Simulation summary

DFT (r2SCAN) predicts that TiNbCuAu (space group P4mm) has a Re(ε) at 633 nm of 6.2 and an ε″(633 nm) of 33. DFT (r2SCAN) predicts that monoclinic Ge4 La3 Ni7 (space group C2/m) has a Re(ε) at 633 nm of -2.5 and an ε″(633 nm) of 21. DFT (r2SCAN) predicts that hexagonal Mg2 Ni12 Si7 (space group P-6) has a Re(ε) at 633 nm of -3.5 and an ε″(633 nm) of 19. DFT (r2SCAN) predicts that monoclinic C1 Co1 Sr1 (space group P21/c) has a Re(ε) at 633 nm of 3.7 and an ε″(633 nm) of 14. DFT (r2SCAN) predicts that tetragonal Sc1 Zn1 Zr4 (space group P4/mmm) has a Re(ε) at 633 nm of -1.3 and an ε″(633 nm) of 22. DFT (r2SCAN) predicts that tetragonal Ga2 Mn1 Ti5 (space group I4/mmm) has a Re(ε) at 633 nm of 5.4 and an ε″(633 nm) of 23. DFT (r2SCAN) gives orthorhombic Pt1 Rh3 V12 (space group Pmmm) a Re(ε) at 633 nm of -14 and an ε″(633 nm) of 42. DFT (r2SCAN) gives trigonal C1 In1 N1 Zr3 (space group P-3m1) a Re(ε) at 633 nm of 2.0 and an ε″(633 nm) of 21.